| crystal | symmetry | case | theory | remark | result |
|---|---|---|---|---|---|
| murdochite-type Mg6MnO8 | - | - | PBEsol | doubtful | directionally averaged hole effective mass (harmonic mean) 5.927 m_e |
| Cu2Co3Ni3 | R-3m, rhombohedral | at a pressure of 10 GPa | PET-OMat-S (machine-learned potential) | - | volume per atom 10.6 Å^3/atom |
| BiSb3Se3Te3 | R3m, rhombohedral | -2.25% biaxial strain parallel to (001), zero out-of-plane strain | r2SCAN+D3(BJ) | - | average nearest-neighbor distance 2.931 Å; shortest Bi–X distance (X in the first shell) 3.000 Å; distance from Bi to its farthest first-shell neighbor 3.054 Å |
| In2Al3As5 | R3m, rhombohedral | - | PBE | - | average electron effective mass 0.04 m_e |
| Ga3AlN4 | P-43m, cubic | - | PBE | - | a-axis lattice constant 4.511 Å; mass per unit volume 5.284 g/cm^3; average nearest-neighbor distance 1.931 Å; shortest N–X distance (X in the first shell) 1.908 Å; distance from N to its farthest first-shell neighbor 1.969 Å |
| CoPd3Si8 | Cmmm, orthorhombic | - | PET-OMat-S (machine-learned potential) | - | volume per atom 15.3 Å^3/atom |
| CSiO4 | P-3m1, trigonal | - | r²SCAN | - | volume per atom 13.7 Å^3/atom |
| HfRuN2 | P4/mmm, tetragonal | - | PET-OMat-S (machine-learned potential) | - | bulk modulus K 263 GPa |